Computed values

When VTaC₂ in P4/mmm, #123 is calculated with r2SCAN+rVV10, the volume per atom is 10 Å3/atom.
We ran PW91 on Ga₄Al₄P₃As₅ in Pm, #6 (uniaxial [010] strain of +1.6%) and found that its electron effective mass is 0.15 m_e.